Crystal & Space group & System & Method & Remark & Result & measured \\
\hline
ordered AgIn2.5Al0.5 & I4/mmm & - & LDA & - & density of states within about 0.2 eV of the Fermi energy 0.452 states/eV per atom & - \\
nickel copper carbide (Ni6Cu2C) & Fm-3m & - & HSEsol & - & calculated VBM–CBM gap 0.00 eV & - \\
Mg2Sn3 intermetallic & R-3m & - & HSE & without LO-TO splitting & maximum zone-center phonon frequency (no LO-TO splitting) 247 1/cm & - \\
ordered TiPdGe0.5Si0.5 & R3m & +2.4% isotropic strain within the (0001) plane & r²SCAN & - & cell parameter a 4.257 Å; unit cell dimension c 40.07 Å; mass per unit volume 6.486 g cm⁻³; average nearest-neighbor distance 2.529 Å; shortest center-to-vertex distance in the Pd coordination polyhedron 2.499 Å; largest Pd–ligand distance in the first coordination shell 2.598 Å & - \\
weberite-type TaLa3O7 & - & +1% axial strain in the [100] direction & AM05 & - & calculated direct band gap 3.632 eV & unstrained TaLa3O7 (orthorhombic weberite, Cmcm): band gap 4.6 eV \\
BaIn2 intermetallic & P6/mmm & - & LDA & - & V/N 33.3 Å3/atom & - \\
ordered Cd0.75Zn0.25Te & Amm2 & +1.5% axial strain in the [100] direction & r2SCAN+rVV10+SOC & - & V/N 33.1 Å3/atom & - \\
Ga2Al2N3Sb & C2 & - & HSE & doubtful & calculated VBM–CBM gap 0.25 eV & - \\
LiNbCu4 intermetallic & F-43m & - & vdW-DF-cx & - & ΔH_f 0.16 eV atom⁻¹ & - \\
W2IrCu intermetallic & Cmmm & - & rSCAN & doubtful & ⟨v_F⟩ 4.709 10⁵ m/s & - \\
niobium vanadium nitride (NbVN2) & Pmm2 & SL with (m, n) = (2, 2) & HSEsol & - & density of states within about 0.4 eV of the Fermi energy 0.108 states/eV per atom & - \\
yttrium aluminum silicide (Y2AlSi2) & Immm & +1% biaxial strain parallel to (001), zero out-of-plane strain & HSE & without LO-TO splitting & maximum zone-center phonon frequency (no LO-TO splitting) 362 1/cm & - \\